Computed values

When a freestanding (111) thin film (t = 1 nm) of Ni in Fm-3m, No. 225 (5 atomic layers, 300 K, current along [1-21]) is calculated with RPBE on rescaled PBEsol geometries (remark: not checked against measurements), the ballistic conductance per unit width is 19.7 G₀/nm, the area-specific ballistic conductance G_bal/A is 1.49 ×10¹⁵ S/m², the ballistic conductance per unit area relative to bulk is 0.858, the bulk-normalized conductivity (CRTA, same τ as bulk) is 0.881 and the percentage of ballistic conductance carried by majority-spin electrons is 32 %.